Computed values

Compound	Case	Method	Remark	Result
vacant Ga site near the interface of pseudomorphic In₀.₅Ga₀.₅As on InP(001)	distance from interface 1 into In₀.₅Ga₀.₅As = 5.2 Å, 4 bonds to As	DFT-HSE06	one site in one model; a metastable level; a broken-symmetry spin state; this method missed its lab check	Franck–Condon (vertical) charge transition level, -1 → -2, above the In₀.₅Ga₀.₅As valence band edge 0.37 eV; reorganisation energy released in charge state -2 after vertical charge transition from -1 0.14 eV; Franck–Condon (vertical) charge transition level, -2 → -1, above the In₀.₅Ga₀.₅As valence band edge 0.12 eV; reorganisation energy released in charge state -1 after vertical charge transition from -2 0.11 eV; offset ΔQ of the potential energy minima in the configuration coordinate diagram, -1/-2 3.3 amu^½ Å
Ga_As defect near the Al₂O₃/In₀.₅Ga₀.₅As(001) interface with cation termination	depth 5.0 Å into In₀.₅Ga₀.₅As from interface 1 (top cation-terminated In₀.₅Ga₀.₅As(001)/Al₂O₃ interface), bonded to 2 Ga and 2 In	DFT-HSE06	one site in one model; this method missed its lab check	Franck–Condon (vertical) charge transition level, 0 → -1, above the In₀.₅Ga₀.₅As valence band edge 0.71 eV; reorganisation energy released in charge state -1 after vertical charge transition from 0 0.29 eV; Franck–Condon (vertical) charge transition level, -1 → 0, above the In₀.₅Ga₀.₅As valence band edge 0.18 eV; reorganisation energy released in charge state 0 after vertical charge transition from -1 0.25 eV; offset ΔQ of the potential energy minima in the configuration coordinate diagram, 0/-1 4.8 amu^½ Å